Computed values

1. hexagonal Y₃C₂Sb (P6₃/mmc): r2SCAN avg. Bader charge (Y) 1.77 e, avg. Bader charge (C) -2.17 e, avg. Bader charge (Sb) -0.97 e